Computed values

At the r2SCAN+rVV10 level, one CO2 molecule in TiSi₂O₆ (amorphous) (at one cell's lowest site, centred 2.62 Å from the nearest atom of the undisturbed glass, closest contact O to Ti 2.28 Å, at rest) (remark: a learned potential made the glass; bonds of the glass change; for the intact gas, which may also react with the glass; counted from a lower form of the glass) shows a Bader charge of the molecule of -0.01 e, a longest bond length in the molecule of 1.175 Å, a largest displacement of an atom of the glass of 0.69 Å and a strain energy of the glass of 0.20 eV.
At the r2SCAN+rVV10 level, one triplet O2 molecule in HfAl₂O₅ (amorphous) (at one cell's lowest site, centred 1.35 Å from the nearest atom of the undisturbed glass, closest contact O to Al 2.11 Å, at rest) (remark: a learned potential made the glass; bonds of the glass change; the search can miss sites where the gas takes an electron or reacts) shows a Bader charge of the molecule of -0.19 e, a share of the free molecule's spin that stays on it of 0.91, a bond length in the molecule of 1.234 Å, a largest displacement of an atom of the glass of 1.72 Å, a strain energy of the glass of 1.05 eV and a strain energy that stays once the gas is removed of 0.52 eV.
At the r2SCAN+rVV10 level, one triplet O2 molecule in Al₃O₃N (amorphous) (at one cell's bottleneck, centred 1.4 Å from the nearest atom of the undisturbed glass, closest contact O to Al 1.93 Å, at the transition state) (remark: a learned potential made the glass; bonds of the glass change; the search can miss sites where the gas takes an electron or reacts; for the intact gas, which may also react with the glass; the gas reacts beyond the saddle; the gas is partly an ion, which semilocal DFT favours; some of the gas's spin passes to the glass; a lower path may be missing) shows a Bader charge of the molecule of -0.78 e, a share of the free molecule's spin that stays on it of 0.62, a bond length in the molecule of 1.343 Å, a largest displacement of an atom of the glass of 1.11 Å, a strain energy of the glass of 2.61 eV and a strain energy that stays once the gas is removed of 0.29 eV.
According to r2SCAN+rVV10, one H2 molecule in GeSe₂ (amorphous) (at one cell's lowest site, centred 3.4 Å from the nearest atom of the undisturbed glass, closest contact H to Se 3.24 Å, at rest) (remark: a learned potential made the glass) has a Bader charge of the molecule of -0.02 e, a bond length in the molecule of 0.747 Å, a largest displacement of an atom of the glass of 0.04 Å and a strain energy of the glass of 0.00 eV.
According to r2SCAN+rVV10, one H2 molecule in GeSe (amorphous) (at one cell's lowest site, centred 3.42 Å from the nearest atom of the undisturbed glass, closest contact H to Se 3.21 Å, at rest) (remark: a learned potential made the glass) has a Bader charge of the molecule of -0.02 e, a bond length in the molecule of 0.748 Å, a largest displacement of an atom of the glass of 0.04 Å and a strain energy of the glass of 0.00 eV.